When Cs<sub>2</sub>KSnOF<sub>5</sub> in I4mm, tetragonal is calculated with CHGNet 0.3.0+D3(BJ) (machine-learned potential), the mean atomic volume is 20 Å³ per atom. When Zn2Hg2SSe3 in P3m1 is calculated with MVS, the m<sub>e</sub>* is 0.14 m0. When Sc<sub>2</sub>ZrAs<sub>3</sub> in I4/mmm, tetragonal (in the Sc<sub>2</sub>TiAs<sub>3</sub> lattice) is calculated with LDA, the density of states within about 0.2 eV of the Fermi energy is 0.290 states/eV per atom. We ran r2SCAN+rVV10 on Mo2AuSe4 in Fd-3m (on the lattice of Cr2AuSe4) and found that its net magnetization is 0.7 μB per atom. When Ta2MnNi in P4/mmm (on the lattice of Ta2MnRu) is calculated with PBEsol+SOC, the theoretical energy band gap is 0.0 eV. We ran PBEsol on lanthanum ferrite in Imma, orthorhombic (+0.8% isotropic strain within the (001) plane) and found that its net magnetization is 0.6 μB per atom. In experiments on unstrained LaFeO3 (orthorhombic perovskite, Pnma), the saturation moment per atom is 0.0088 μB (single crystal, in a saturating field, weak ferromagnetic moment of canted antiferromagnet, bulk). When Mg3HgN2O in P4/mmm is calculated with HSE06, the frequency of the lowest Γ-point optical mode (negative values denote imaginary frequencies) is 107.9 1/cm. When GaAlP<sub>2</sub> in P-4m2, tetragonal (external pressure of 2 GPa) is calculated with PBEsol, the m<sub>e</sub>* is 0.38 m0. We ran r²SCAN on Co<sub>8</sub>Sn in I4/mmm, tetragonal (spin-polarized, FM) and found that its density of states within about 0.4 eV of the Fermi energy is 0.745 states/eV per atom, its spin polarization around the Fermi energy is -59.62 % and its max. atomic spin moment m<sub>s</sub> is 1.821 μB. We ran r²SCAN on Cd3Be2S3Te2 in I-4m2 (remark: without LO-TO splitting) and found that its highest Γ-point phonon frequency is 491 1/cm. We ran HSE06 on sodium pyrosilicate in P2/c, monoclinic (-1% isotropic strain within the (001) plane) and found that its theoretical minimum direct band gap is 5.119 eV. When Tl<sub>2</sub>GeClBr<sub>3</sub> in Immm, orthorhombic is calculated with LDA, the theoretical minimum direct band gap is 1.078 eV. When Mg2CdSn3O6 in Cm (+4.5% shear strain between [100] and [010]) is calculated with vdW-DF2, the strain energy E<sub>s</sub> is 0.903 meV/atom and the σ<sub>shear</sub> is 0.332 GPa. When GeTiO<sub>3</sub> in Amm2, orthorhombic is calculated with PBEsol (remark: without LO-TO splitting), the highest Γ-point phonon frequency is 674 1/cm. We ran PET-OMat-S (machine-learned potential) on YScAlIn3Te6 in P1 and found that its mean atomic volume is 32 Å³ per atom. When PdCo2Sn4 in C2/m (+0.8% biaxial strain in the (100) plane) is calculated with PBEsol, the theoretical energy band gap is 0.0 eV. We ran GAM on MnIr<sub>4</sub>CuGe<sub>2</sub> in P4/mmm, tetragonal (remark: not the ground state) and found that its formation enthalpy is -0.4 eV atom⁻¹. When CaSiP<sub>2</sub>O<sub>8</sub> in C2/c, monoclinic is calculated with r²SCAN, the theoretical energy band gap is 6.5 eV. When MnCu<sub>4</sub>ZnGaSn in P4/mmm, tetragonal is calculated with PBEsol, the formation enthalpy is 0.0 eV atom⁻¹. When IrAgNi<sub>2</sub>Al<sub>4</sub> in I4mm, tetragonal is calculated with PET-OMat-S (machine-learned potential), the bulk elastic modulus is 150 GPa. When Pb5Se4Te in Immm is calculated with HSE06, the theoretical minimum direct band gap is 0.777 eV. We ran PET-OMAD-S (machine-learned potential) on Lu<sub>2</sub>AsTe in P6<sub>3</sub>/mmc, hexagonal and found that its mean atomic volume is 25 Å³ per atom. When Li<sub>6</sub>TaBiO<sub>8</sub> in Fmm2, orthorhombic is calculated with evGW0@r2SCAN, the theoretical minimum direct band gap is 4.896 eV. When BaHSeI in P6<sub>3</sub>mc, hexagonal is calculated with SevenNet-0 (machine-learned potential) (remark: without LO-TO splitting), the highest Γ-point phonon frequency is 2462 1/cm. We ran HSE06 on Hf<sub>4</sub>AlC<sub>3</sub> in P6<sub>3</sub>/mmc, hexagonal (in the Hf<sub>4</sub>InC<sub>3</sub> lattice) and found that its theoretical energy band gap is 0.0 eV. We ran HSE06@PBE on LaSn<sub>2</sub>BiO<sub>6</sub> in R-3, rhombohedral (under uniaxial strain of +1.5% in the [11-20] direction, other dimensions fixed) (remark: doubtful: the k-points may have missed a band edge, or a crossing of bands) and found that its theoretical energy band gap is 2.2 eV. We ran PBEsol on carbon dioxide in P2<sub>1</sub>/c, monoclinic and found that its frequency of the lowest Γ-point optical mode (negative values denote imaginary frequencies) is 65.46 1/cm, its mean electronic dielectric constant ε<sub>∞</sub> is 2.991 and its n<sub>avg</sub> (long-wavelength limit, mean over directions) is 1.729. When CO2 (cubic) is measured, the refractive index is 1.4 (at 589 nm, solid CO2). We ran PET-OMat-S (machine-learned potential) on CrRh<sub>3</sub> in Pmmn, orthorhombic and found that its mean atomic volume is 13 Å³ per atom. When V<sub>2</sub>NiRu<sub>7</sub>Si<sub>6</sub> in Fmm2, orthorhombic is calculated with OFR2, the density of states within about 0.4 eV of the Fermi energy is 0.550 states/eV per atom. We ran HSE06 on BeZn<sub>3</sub>S<sub>4</sub> in P-43m, cubic and found that its formation enthalpy is -1.0 eV atom⁻¹. We ran r2SCAN-L on Sc5GeS4 in I4/m and found that its optical reflectance for 589 nm light is 31.70 %, its refractive index at 589 nm is 2.523, its absorption index k at 589 nm is 1.538, its refractive index at 193 nm is 1.949 and its absorption index k at 193 nm is 1.702. When NiMn<sub>2</sub>NbO<sub>6</sub> in P1, triclinic is calculated with PBEsol, the bulk elastic modulus is 154 GPa.